Simulation summary

HSE run on h-boron nitride in P6₃/mmc, N_B-Hᵢ complex, at the measured lattice, charge 0, spin 1/2, about Cs symmetry, nucleus: B with 3 N at 1.43 to 1.44 Å, 2.44 Å from the atom with the most spin, mean of 2 alike (remark: in a test radical the isotropic part was over 25% off the all-electron value) finished: isotropic hyperfine parameter a for ¹¹B = 12.3 MHz, b(¹¹B) (A∥ = a + 2b) = 2.72 MHz